Simulation summary

Q: What does rev-vdW-DF2 give for the band of the Si-H stretch of SiH bonded to three Si (one mode per cell) at the reacting site after the step N-H* + SiMe3(NMe2) → N-SiMe3* + HNMe2 on Si(100)-(2×1) with coadsorbed NH2 and H (one pair per dimer, all NH2 along one edge of the dimer row) (1.2 nm² cell) (remark: the product may have lower forms)?
A: The ν̃_harm is 2076 cm^-1.

Task: estimate the DFT-PBEsol result for the band of the N-H stretch of NH bonded to two Si (2 modes per cell) on amorphous Si3N4 at surface coverages of 4.3 nm⁻² for NH2 and 4.3 nm⁻² for NH (1.2 nm² cell) (remark: such values missed their lab check in r2SCAN+rVV10; one small patch, and a learned potential made the glass).
Answer: ω_harm (intensity-weighted mean) 3467 cm^-1

Task: estimate the r2SCAN+rVV10 result for the band of the Hf-O stretch of O bonded to Hf and Si (mixed with the O-Si stretch of SiH3 bonded to O; one mode per cell) at the reacting site after the step Hf-O-H* + SiH3(NiPr2) → Hf-O-SiH3* + HNiPr2 (earlier: HfCl4 binds at O-H and loses Cl as HCl, then H2O replaces the grafted group's Cl with OH, releasing HCl (three times)) on α-cristobalite SiO2(101) with a single-silanol density of 4.9 nm⁻² (1.6 nm² cell) (remark: such values missed their lab check in r2SCAN+rVV10; the product may have lower forms; less sure, as it couples to atoms that were held).
Answer: ν̃_harm 391 cm^-1 and harmonic frequency with H replaced by D 372 cm^-1

Q: What does RPBE at r2SCAN's lattice give for the complex formed by a vanadium substitutional on silicon and a silicon antisite on the carbon site in 4H-SiC (P63mc) (4H polytype, charge +2, Cs symmetry, local vibrational mode: the highest of 5, mainly a stretch of C-Si) (remark: may lie within the host's longitudinal optical band)?
A: The ν_harm is 980 cm^-1.

Q: What does DFT-PBEsol give for the band of the O-H stretch of hydrogen-bonded OH bonded to two Hf (the higher in wavenumber of 2 such; one mode per cell) at the reacting site after the step O-H* + WF6 → O-WF5* + HF on hydroxylated monoclinic HfO2(-111), with 2.3 terminal OH and 2.3 bridging OH per nm² (1.3 nm² cell) (remark: such values missed their lab check in r2SCAN+rVV10; the product may have lower forms)?
A: The ν̃_harm is 3344 cm^-1.

Q: What does rev-vdW-DF2 give for the band of the wag of CH2 bonded to C and N (mixed with the umbrella of CH3 bonded to C; 3 modes per cell) at the reacting site after the step Ge-H* + Hf(NEtMe)4 → Ge-Hf(NEtMe)3* + HNEtMe on hydrogen-terminated germanium (100)-(2×1) with one hydrogen atom at each end of every dimer (1.3 nm² cell) (remark: the product may have lower forms)?
A: The ω_harm (intensity-weighted mean) is 1336 cm^-1.